Crystal; Space group; Theory; Result; experimental value
rhombohedral YB (yttrium boride); No. 166; PBEsol; average DOS within approximately ±0.4 eV of the Fermi level 0.718 states/eV per atom; -
trigonal Sb2Te3; No. 164; SCAN+rVV10; E_form -0.09 eV/atom; Sb2Te3 (rhombohedral, R-3m): formation enthalpy -56.5 kJ/mol (298 K)